DFT results

| Formula | Case | Functional | Remark | Result |
|---|---|---|---|---|
| AlN | complex of substitutional Li on the Al site and substitutional Sc on the Al site, charge 0, spin 1, about Cs symmetry, nucleus: N with 4 Al at 1.88 to 1.90 Å, 2.92 Å from the atom with the most spin, mean of 2 alike | r2SCAN on HSE06 geometries | in a test radical the isotropic part was over 25% off the all-electron value | a_iso(¹⁴N) 1.73 MHz; nitrogen-14 anisotropic hyperfine parameter (A∥ − a)/2 1.27 MHz |
| GaN | complex of substitutional Be on the Ga site and substitutional Be on the Ga site, charge -1, spin 1/2, about Cs symmetry, nucleus: N with 1 Be at 1.77 Å and 2 Ga at 1.94 Å, with the most spin | PBEsol on HSE06 geometries | - | a_iso(¹⁴N) 18.8 MHz; nitrogen-14 anisotropic hyperfine parameter (A∥ − a)/2 30.2 MHz; CQ(¹⁴N) 3.62 MHz; Voronoi atomic spin population ρ 0.666 electrons |
| h-BN | complex of substitutional Be on the B site and substitutional C on the N site, at the measured lattice, charge 0, spin 1, about C2v symmetry, nucleus: N with 2 B at 1.41 to 1.42 Å and 1 Be at 1.51 Å, 2.75 Å from the atom with the most spin, mean of 2 alike | DD-PBE0 on HSE06 geometries | the ground state is unsure | a_iso(¹⁴N) 3.53 MHz; nitrogen-14 anisotropic hyperfine parameter (A∥ − a)/2 1.23 MHz; CQ(¹⁴N) -1.70 MHz; Voronoi atomic spin population ρ 0.041 electrons |